Simulation summary

dimer-reconstructed Si(100)-(2×1) surface with each dimer atom capped by one H, etch step (*Ge)(*Si)(*SiH)SiF + HF(g) → (*Ge)(*SiH)SiF2 + *SiH (HF breaking the Si-Si back bond; Ge in place of one of the site's Si neighbours), 1.18 nm^2 surface supercell by r²SCAN+rVV10 (remark: not checked against measurements) -> E$_{ads}$ before reaction (negative = bound) -0.38 eV, reaction energy ΔE$_{r}$ from the isolated reactants to the product -0.90 eV
α-cristobalite SiO$_{2}$(101) surface with 4.9 single silanol groups/nm², reaction O-SiH(NMe2)2* + NH2 → O-SiH(NMe2)(NMeCH2)* + NH3 (hydrogen abstraction by a radical; following O-H* + SiH(NMe2)3 → O-SiH(NMe2)2* + HNMe2; the grafted Si is bonded to one O of the surface), slab area 1.63 nm² per cell by HSE06-D3(BJ)//r²SCAN+rVV10 with a CCSD(T) cluster correction (remark: not checked against measurements; no other adsorption site was searched) -> adsorption energy E$_{ads}$ of the reactant (negative = exothermic) -0.22 eV